compound & symmetry & case & functional & remark & result \\
\hline
zirconium gallium carbide Zr4GaC & P4/mcc, no. 124 & - & LAK & - & computed band gap 0.00 eV \\
magnesium antimonide Mg5Sb & Cmmm, no. 65 & (1 0 0) facet, t_film = 11.1 Å & r2SCAN+D3(BJ) & - & density of states N(E) averaged over approximately E_F ± 0.2 eV 0.379 states/eV per atom \\
La-Ir-Ag-Ga compound La2Ir3AgGa4 & P-4m2, no. 115 & neutral lanthanum on the gallium site (La(Ga)) (site 2 of 3), 30-atom supercell, referenced to the pure elements & SOGGA & doubtful: it includes the strain energy of another functional's geometry & formation energy 0.38 eV \\
W2Nb2Se7Te & P1, no. 1 & - & HSE03 & - & density of states N(E) averaged over approximately E_F ± 0.4 eV 0.378 states/eV per atom \\
La-Co-Ni compound La6Co2Ni & P-31m, no. 162 & (11-20) facet, t_film = 10.3 Å & DFT-r2SCAN & doubtful: it includes the strain energy of another functional's geometry & specific surface energy 0.83 J m-2 \\
magnesium gold arsenide Mg4Au3As & R-3m, no. 166 & (10-10) facet, t_film = 5.3 Å & DFT-PBEsol & - & WF 4.22 eV \\
zirconium titanium chromium nitride Zr2Ti2CrN5 & I4mm, no. 107 & (1 1 0) facet, t_film = 4.4 Å & DFT-r2SCAN & not the ground state & mean nearest-neighbour distance 2.091 Å; slab thickness between the outermost nuclei 2.316 Å; shortest nearest-neighbor distance 1.971 Å \\
Rb13Ba2Au5Br10 & P1 & close pair & rev-vdW-DF2 & doubtful: it includes the strain energy of another functional's geometry & energy of the pair relative to the two isolated defects 0.501 eV \\
Ag-In compound AgIn2 & Fm-3m, no. 225 & neutral indium vacancy (V(In)), supercell of 24 atoms, under indium-rich conditions & MS-PBEl & doubtful: it includes the strain energy of another functional's geometry & formation energy 1.05 eV \\
strontium palladium antimonide SrPd6Sb4 & P-6m2, no. 187 & europium-on-strontium substitution (Eu(Sr)), 1 of 6 replaced & DFT-PBEsol & - & lattice parameter along the a axis 7.621 Å; c-axis lattice parameter 4.229 Å; average nearest-neighbor distance at the 12-coordinate dopant site 3.341 Å; lattice volume change on a per-atom basis -0.175 % \\
Ga3InTe3Se & P3m1, no. 156 & arsenic-on-selenium substitution (As(Se)), 1 of 4 replaced & BEEF-vdW & doubtful: it includes the strain energy of another functional's geometry & energy of substitution 1.30 eV \\
CrAsTe & Pca21, no. 29 & (1 0 0) facet, t_film = 6.3 Å & DFT-r2SCAN & - & net magnetic moment μ 1.00 μB per atom \\
B-Nb2O5 & C2/c & V substituting for Nb, 1 in 8 & DFT-HSE06 & - & energy of substitution 1.81 eV \\
chalcopyrite MgGeAs2 & - & copper-on-magnesium substitution (Cu(Mg)), 1 of 8 replaced & DFT-HSE06 & doubtful: it includes the strain energy of another functional's geometry & energy of substitution 1.95 eV \\
LaPt4CuGa2 & R-3m & - & PET-OMat-S (machine-learned potential) & - & ΔE_f -0.72 eV atom⁻¹ \\
niobium boride Nb3B2 & P4/mbm, no. 127 & cadmium-on-niobium substitution (Cd(Nb)) (12-fold site), 1 of 18 replaced & DFT-r2SCAN & - & density of states N(E) averaged over approximately E_F ± 0.4 eV 0.321 states/eV per atom \\